Computed values

Task: estimate the PET-OMat-S (machine-learned potential) result for Ta2Cr3Fe in R-3m.
Answer: elastic constant C44 70.55 GPa, Poisson's ratio (Hill average) 0.361, longitudinal speed of sound in a polycrystal 5.226 km/s, transverse speed of sound in a polycrystal 2.439 km/s and elastic Debye temperature 342.6 K